Simulation summary

| Crystal | Symmetry | Functional | Lowest zone-center optical phonon frequency (negative if imaginary) [cm-1] |
|---|---|---|---|
| CuAu-ordered Ga2PAs | - | PET-OMAD-S (machine-learned potential) | 82.81 |
| Zn2SSe | P3m1 | RPBE | 63.89 |
| In2GaP2Sb | P3m1 | PET-MAD-S 1.6 (machine-learned potential) | 46.39 |
| tetragonal ZrHfPb2O6 | No. 123 | PBEsol | -127.3 |